Computed values

| formula | space group | method | volumetric mass density [g cm⁻³] | E_compound − E_competing phases [meV/atom] |
|---|---|---|---|---|
| CsSeS | P-1, triclinic | DFT (LDA) | 4.20 | 51 |